| formula | space group | theory | abs. cross section per particle volume (small sphere in water, 400–700 nm) [μm²/μm³] | abs. cross section per particle volume (small sphere in water, 700–1350 nm) [μm²/μm³] |
|---|---|---|---|---|
| Ba-Ag-Zn-Ga compound Ba$_{2}$Ag$_{3}$ZnGa$_{4}$ | P$\bar{4}$m2, No. 115 | r²SCAN | 26 | 4.7 |